DFT results

- Cd4 S7 Se1 Zn4 (No. 156): r2SCAN meta-GGA lowest optical phonon frequency at Γ (imaginary shown as negative) 20.49 cm⁻¹